According to mBJ, tetragonal Mg<sub>2</sub>SnSiN<sub>4</sub> in I-4 (biaxially strained by +3% in the (100) plane) has a mean electron effective mass of 0.32 electron masses. At the GGA-PBEsol level, wurtzite MgS in P6<sub>3</sub>mc shows a mean electron effective mass of 0.25 electron masses. According to rev-vdW-DF2, cubic RuO<sub>4</sub> in P-43n (at 0.5 GPa) has a mean electron effective mass of 2.28 electron masses. According to GFN1-xTB (tight binding), monoclinic SnSi<sub>4</sub>C<sub>5</sub> in Cm ([010] axis strained uniaxially by +0.5%) (remark: doubtful) has a mean electron effective mass of 0.42 electron masses. According to GGA-PBEsol, rhombohedral Na<sub>5</sub>Cl<sub>4</sub>Br in R-3m has a mean electron effective mass of 0.37 electron masses. According to DFT-LDA, rhombohedral SnSb<sub>2</sub>O<sub>6</sub> in R3 ([11-20] axis strained uniaxially by +1.5%) has a mean electron effective mass of 1.36 electron masses. At the r2SCAN meta-GGA level, a 2D form of Sn<sub>3</sub>GeS<sub>8</sub> (ε = +3% along the shortest lattice translation, zero transverse strain) shows a mean electron effective mass of 0.42 electron masses. According to GGA-PBE, cubic HfPtSi in F-43m has a mean electron effective mass of 1.06 electron masses. As measured, unstrained SnO2 (P42/mnm) has an electron mass of 0.3 m_e (density-of-states). According to GGA-PBE, rutile SnO<sub>2</sub> in P4<sub>2</sub>/mnm (+2.25% shear, axes [100] and [001]) has a mean electron effective mass of 0.17 electron masses. At the PBE+D3(BJ) level, Ga7PAs6 in R3m (-1.2% biaxial strain in the (0001) plane) shows a mean electron effective mass of 0.03 electron masses. According to GGA-PBE, monoclinic GeSi<sub>4</sub>C<sub>5</sub> in Cm (at 12 GPa) (remark: doubtful) has a mean electron effective mass of 0.30 electron masses. At the PW91 level, trigonal SnMgSeTe in P3m1 shows a mean electron effective mass of 0.22 electron masses.